Simulation summary

* added Ge atom in a-TiB$_2$, inserted into the largest voids, then relaxed, average over sites: PBEsol on r²SCAN geometries (remark: the same calculation in r2SCAN missed its lab check; a learned potential made the glass; other atoms move most in some hops; the glass settled further at some sites; some hops end in hardly any well; some hops don't start from their lowest state; single hops understate the barrier to diffusion) lowest single-hop migration barrier 1.91 eV